Within r2SCAN, Na3CuGa4Si8O24 (P2) is found to have a bulk modulus of 132 GPa. Within r2SCAN+rVV10, a BeC2MgSi(11-20) slab (P3m1) (against: water) (remark: a learned potential puts a cut that couldn't be used 0.66 J/m² lower) is found to have a depth of the valence band maximum below the vacuum level in semilocal DFT of 4.46 eV and an electron affinity Eea calculated with a semilocal XC functional of 2.79 eV. In22MgS48Sc8Tc (R3) was studied in r2SCAN, where its formation energy from the elements equals -1.09 eV/atom. copper selenide (Cu7Se4) (I41) was studied in r2SCAN, where its calculated density equals 6.49 g/cm3, its decomposition energy (negative if stable) equals 33 meV/atom, its cohesive energy equals 3.54 eV/atom and its density of states at the Fermi level equals 0.31 per eV per atom.